First-principles data

| crystal | system | functional | remark | result |
|---|---|---|---|---|
| amorphous indium gallium zinc oxide with an atomic ratio of In:Ga:Zn = 1:4:1 | metal with a share of the trapped electrons at an O vacancy holding one H (charge -1; with two electrons trapped on metals) | HSE06 on r²SCAN geometries | such values missed their lab check; a learned potential made the glass; some sites may ionize in a larger cell; some sites include a lasting rearrangement of the glass; most sites are probably less stable than at charge +1 | largest magnitude of the ⁷¹Ga quadrupole coupling constant C_Q over 31 sites where the metal is Ga 46.2 MHz; standard deviation (1σ) of the magnitude of the ⁷¹Ga quadrupolar coupling constant C_Q over 31 sites where that atom is Ga 9.6 MHz; mean abs. C_Q(⁷¹Ga), 23 GaO_3 sites 25.0 MHz; mean abs. C_Q(⁷¹Ga), 4 GaO_4 sites 20.3 MHz |
| amorphous Ga-Zn mixed oxide with a molar Ga-to-Zn ratio of 2:1 | metal atom (of those within 4 Å) whose 1s level changes most at interstitial H (charge +1) | HSE06 on r²SCAN geometries | such values missed their lab check; a learned potential made the glass; some sites include a lasting rearrangement of the glass | largest magnitude of the ⁷¹Ga quadrupole coupling constant C_Q over 19 sites where the metal is Ga 33.6 MHz; standard deviation (1σ) of the magnitude of the ⁷¹Ga quadrupolar coupling constant C_Q over 19 sites where that atom is Ga 6.6 MHz; mean abs. C_Q(⁷¹Ga), 14 GaO_4 sites 19.0 MHz; mean abs. C_Q(⁷¹Ga), 4 GaO_5 sites 18.8 MHz |